Calculated properties

crystal, symmetry, case, method, remark, net magnetic moment μ [μB/atom]
Mo4GaS8, F-43m, "(001) surface, 9.7 Å film", AM05, -, 0.00
InCo2TiN, P4/mmm, -, r2SCAN meta-GGA, -, 0.64
TaTiSi2, -, "(010) film, about 10 Å thick (on the ordered crystal's own axes), with V for the outermost Ta", DFT (PBEsol), -, 0.26
Sn3Ag5Co4, P3m1, -, DFT-LDA, -, 0.32
MnVP, P4/nmm, -, DFT (PBE), -, 0.36
CuRbBr3, Pbcn, "(010) slab, 6.1 Å film", r2SCAN meta-GGA, not the ground state, 0.20
hcp Gd, -, "(0001) slab, 5.8 Å film", r2SCAN meta-GGA, -, 8.38
NiPtCo, -, "thin (001)-oriented layer, about 13 Å thick ({0001} on the underlying hexagonal axes), with Pd for the outermost Pt", WC, -, 0.97